MACE-MPA-0 (machine-learned potential) run on ordered AgAlTe0.5S1.5 [#5] finished: K_0 = 48 GPa
DFT-HSE06 run on W2Nb3 [#166] finished: calculated bandgap = 0.00 eV
DFT-PBEsol run on AuTi3N2 [#194] finished: K_0 = 216 GPa
WC run on Cd3Se2Te [#156] finished: mean atomic volume = 30.3 Å3/atom
r²SCAN+SOC run on Pd3Sc2Mg [#123], at 10 GPa (remark: doubtful) finished: density of electronic states g(E) within roughly 0.2 eV on either side of the Fermi level = 0.443 states/eV per atom
DFT-PBEsol run on InZnAgTa [#99] finished: Θ_D (elastic) = 262.8 K
DFT-HSE06 run on Cu2InAlS4 [I-42m], on the lattice of Cu2GaAlS4 finished: calculated E_g (direct) = 2.073 eV
DFT-HSE06 run on FeSc5Se6 [#162] (remark: not the ground state) finished: enthalpy of formation = -1.59 eV atom⁻¹